formula	space group	method	result
monoclinic Rb₃AuHCl	P2₁/m, No. 11	r²SCAN+rVV10	rubidium 4p occupation number per atom 6.0; normalized first moment of the occupied Rb 4p projected density of states about the VBM -10.49 eV; gold 5d occupation number per atom 10; normalized first moment of the occupied Au 5d projected density of states about the VBM -1.91 eV; hydrogen 1s occupation number per atom 1.6; normalized first moment of the occupied H 1s projected density of states about the VBM -0.14 eV
orthorhombic Mn₃Rh₅	Amm2, No. 38	r²SCAN	manganese 3d occupation number per atom 5.5; Mn 3d-band center vs. EF (occupied states) -3.06 eV; rhodium 4d occupation number per atom 8.3; Rh 4d-band center vs. EF (occupied states) -2.85 eV
tetragonal Hf₂Rh	I4/mmm, No. 139	r²SCAN	hafnium 5d occupation number per atom 3.0; Hf 5d-band center vs. EF (occupied states) -1.98 eV; rhodium 4d occupation number per atom 8.3; Rh 4d-band center vs. EF (occupied states) -3.17 eV
CaPd2AsP	I4/mmm	r²SCAN	palladium 4d occupation number per atom 9.3; Pd 4d-band center vs. EF (occupied states) -3.41 eV; arsenic 4s occupation number per atom 1.8; As 4s-band center vs. EF (occupied states) -10.97 eV; arsenic 4p occupation number per atom 3.6; As 4p-band center vs. EF (occupied states) -3.89 eV
monoclinic LiBe₂AsH₂	P2₁/m, No. 11	r²SCAN	arsenic 4s occupation number per atom 1.4; normalized first moment of the occupied As 4s projected density of states about the VBM -9.60 eV; arsenic 4p occupation number per atom 3.9; normalized first moment of the occupied As 4p projected density of states about the VBM -1.60 eV; hydrogen 1s occupation number per atom 1.0; normalized first moment of the occupied H 1s projected density of states about the VBM -5.03 eV
tetragonal Sc₂MgRh₄Ga	P4/mmm, No. 123	r²SCAN	gallium 4p occupation number per atom 2.3; Ga 4p-band center vs. EF (occupied states) -3.36 eV
Li5V(PO4)2F2	P21/c	r²SCAN+U	fluorine 2p occupation number per atom 5.7; normalized first moment of the occupied F 2p projected density of states about the VBM -4.50 eV
monoclinic GaSbTe₃	P2₁/m, No. 11	r²SCAN+rVV10	gallium 4s occupation number per atom 1.2; normalized first moment of the occupied Ga 4s projected density of states about the VBM -7.24 eV; gallium 4p occupation number per atom 1.9; antimony 5s occupation number per atom 1.9; normalized first moment of the occupied Sb 5s projected density of states about the VBM -8.81 eV; antimony 5p occupation number per atom 2.7
monoclinic Hg₂PuF₄	C2/m, No. 12	r²SCAN+U	mercury 5d occupation number per atom 10; Hg 5d-band center vs. EF (occupied states) -6.19 eV; plutonium 6d occupation number per atom 1.0; Pu 6d-band center vs. EF (occupied states) -5.85 eV; plutonium 5f occupation number per atom 4.9; Pu 5f-band center vs. EF (occupied states) -1.90 eV
tetragonal ScNi₂Sn₃	I4/mmm, No. 139	r²SCAN	tin 5p occupation number per atom 2.9; Sn 5p-band center vs. EF (occupied states) -3.32 eV
monoclinic LiGeSbO₅	C2/c, No. 15	r²SCAN	antimony 5p occupation number per atom 1.1; normalized first moment of the occupied Sb 5p projected density of states about the VBM -4.72 eV; oxygen 2p occupation number per atom 5.1; normalized first moment of the occupied O 2p projected density of states about the VBM -2.23 eV
monoclinic Rb₂SiS₃	C2/m, No. 12	r²SCAN+rVV10	rubidium 4p occupation number per atom 6.0; normalized first moment of the occupied Rb 4p projected density of states about the VBM -9.96 eV; silicon 3p occupation number per atom 2.2; sulfur 3p occupation number per atom 4.9; normalized first moment of the occupied S 3p projected density of states about the VBM -1.66 eV
tetragonal HfRhPdZn	I-4m2, No. 119	r²SCAN	zinc 3d occupation number per atom 9.9; Zn 3d-band center vs. EF (occupied states) -7.45 eV
Rb3Al2(PO4)3	Cmc21	r²SCAN	rubidium 4p occupation number per atom 6.0; normalized first moment of the occupied Rb 4p projected density of states about the VBM -8.58 eV; aluminum 3p occupation number per atom 0.7; normalized first moment of the occupied Al 3p projected density of states about the VBM -5.21 eV; phosphorus 3p occupation number per atom 1.1; normalized first moment of the occupied P 3p projected density of states about the VBM -5.24 eV
rhombohedral Zr₂CBi	R-3m, No. 166	r²SCAN	zirconium 4d occupation number per atom 3.0; carbon 2p occupation number per atom 3.3; C 2p-band center vs. EF (occupied states) -3.56 eV; bismuth 6s occupation number per atom 1.7; Bi 6s-band center vs. EF (occupied states) -11.61 eV; bismuth 6p occupation number per atom 3.5
triclinic SeF	P1, No. 1	r²SCAN+rVV10	selenium 4p occupation number per atom 3.3; normalized first moment of the occupied Se 4p projected density of states about the VBM -2.99 eV; fluorine 2p occupation number per atom 5.3; normalized first moment of the occupied F 2p projected density of states about the VBM -5.47 eV
Sr2AgAu3In4	P-4m2	r²SCAN	silver 4d occupation number per atom 9.8; Ag 4d-band center vs. EF (occupied states) -5.07 eV; gold 5d occupation number per atom 9.6; Au 5d-band center vs. EF (occupied states) -4.83 eV; indium 5s occupation number per atom 1.4; In 5s-band center vs. EF (occupied states) -5.58 eV
trigonal ZrTi₃As₄	P3m1, No. 156	r²SCAN	arsenic 4p occupation number per atom 3.8; As 4p-band center vs. EF (occupied states) -3.75 eV
TiSnAs	P4/nmm	r²SCAN	titanium 3d occupation number per atom 2.9; Ti 3d-band center vs. EF (occupied states) -2.39 eV; tin 5s occupation number per atom 1.6; Sn 5s-band center vs. EF (occupied states) -6.85 eV; tin 5p occupation number per atom 2.4; arsenic 4s occupation number per atom 1.6
monoclinic C₁₂H₇Cl₂NO₆	Pc, No. 7	r²SCAN+rVV10	carbon 2p occupation number per atom 2.3; normalized first moment of the occupied C 2p projected density of states about the VBM -5.96 eV; hydrogen 1s occupation number per atom 0.5; normalized first moment of the occupied H 1s projected density of states about the VBM -7.22 eV; oxygen 2p occupation number per atom 4.6; normalized first moment of the occupied O 2p projected density of states about the VBM -4.49 eV
orthorhombic In₃Se	Cmmm, No. 65	r²SCAN+rVV10	indium 5s occupation number per atom 1.3; In 5s-band center vs. EF (occupied states) -4.92 eV; indium 5p occupation number per atom 1.6; selenium 4p occupation number per atom 4.4; Se 4p-band center vs. EF (occupied states) -3.51 eV
tetragonal HfTi₄Bi₄	I4/m, No. 87	r²SCAN	hafnium 5d occupation number per atom 3.1; Hf 5d-band center vs. EF (occupied states) -1.73 eV; titanium 3d occupation number per atom 2.9; Ti 3d-band center vs. EF (occupied states) -1.36 eV; bismuth 6s occupation number per atom 1.7; Bi 6s-band center vs. EF (occupied states) -11.04 eV
monoclinic Ca₂GeS₄	P2₁, No. 4	r²SCAN	germanium 4s occupation number per atom 1.2; normalized first moment of the occupied Ge 4s projected density of states about the VBM -9.88 eV; germanium 4p occupation number per atom 2.3; sulfur 3p occupation number per atom 5.0; normalized first moment of the occupied S 3p projected density of states about the VBM -1.79 eV
Ba8RhP3I4	R-3m	r²SCAN+rVV10	iodine 5p occupation number per atom 5.7; normalized first moment of the occupied I 5p projected density of states about the VBM -3.41 eV
monoclinic Ba₁₆Rh₃Au₅	Cm, No. 8	r²SCAN	barium 5p occupation number per atom 6.0; Ba 5p-band center vs. EF (occupied states) -14.29 eV; rhodium 4d occupation number per atom 9.1; Rh 4d-band center vs. EF (occupied states) -1.73 eV; gold 5d occupation number per atom 9.8; Au 5d-band center vs. EF (occupied states) -4.84 eV
hexagonal Nd₄MnOSe₆	P6₃mc, No. 186	r²SCAN	neodymium 5d occupation number per atom 1.6; normalized first moment of the occupied Nd 5d projected density of states about the VBM -2.79 eV; manganese 3d occupation number per atom 5.3; normalized first moment of the occupied Mn 3d projected density of states about the VBM -2.92 eV; oxygen 2p occupation number per atom 4.8; normalized first moment of the occupied O 2p projected density of states about the VBM -3.93 eV
rhombohedral Cs₈I₄Cl₃F	R-3m, No. 166	r²SCAN+rVV10	cesium 5p occupation number per atom 6.0; normalized first moment of the occupied Cs 5p projected density of states about the VBM -7.09 eV; iodine 5p occupation number per atom 5.7; normalized first moment of the occupied I 5p projected density of states about the VBM -0.50 eV; chlorine 3p occupation number per atom 5.8; normalized first moment of the occupied Cl 3p projected density of states about the VBM -1.56 eV
tetragonal Cu₆TiVSe₈	P-4m2, No. 115	r²SCAN	selenium 4p occupation number per atom 4.6; Se 4p-band center vs. EF (occupied states) -3.04 eV
Y3IrAl3Sn2	P-62m	r²SCAN	tin 5s occupation number per atom 1.2; Sn 5s-band center vs. EF (occupied states) -8.22 eV; tin 5p occupation number per atom 3.0; Sn 5p-band center vs. EF (occupied states) -2.91 eV
monoclinic Na₄I₃Br	P2/c, No. 13	r²SCAN+rVV10	iodine 5p occupation number per atom 5.7; normalized first moment of the occupied I 5p projected density of states about the VBM -1.02 eV; bromine 4p occupation number per atom 5.7; normalized first moment of the occupied Br 4p projected density of states about the VBM -1.69 eV
NH4PbCl3	R3	r²SCAN	nitrogen 2p occupation number per atom 4.2; normalized first moment of the occupied N 2p projected density of states about the VBM -8.57 eV; hydrogen 1s occupation number per atom 0.4; normalized first moment of the occupied H 1s projected density of states about the VBM -8.57 eV; lead 6s occupation number per atom 2.0; normalized first moment of the occupied Pb 6s projected density of states about the VBM -6.46 eV
orthorhombic Rb₆O₂BrCl	Cmmm, No. 65	r²SCAN+rVV10	rubidium 4p occupation number per atom 6.0; normalized first moment of the occupied Rb 4p projected density of states about the VBM -11.73 eV; oxygen 2p occupation number per atom 5.4; normalized first moment of the occupied O 2p projected density of states about the VBM -0.56 eV; bromine 4p occupation number per atom 5.7; normalized first moment of the occupied Br 4p projected density of states about the VBM -4.33 eV